Computed values

RhCl(PF₃)₂* + AlH₃* → Rh(PF₃)₂* + AlH₃Cl* on Rh(111) by rev-vdW-DF2 → Rh-Cl bond length in the transition state (breaking bond) 2.62 Å, r(Cl···Al) of the newly forming bond in the transition structure 2.91 Å, TS imaginary mode frequency with a frozen slab (absolute value) 56 cm-1, net Bader charge of the adsorbate at the transition state 0.41 e, ZPE(TS) − ZPE(reactant state) -0.01 eV